Simulation summary

Formula, Space group, Method, E_form [eV atom⁻¹]
Fe2La3N6, I4/mmm, r²SCAN, -0.92
NpYCa2N4, P2/m, r²SCAN, -1.59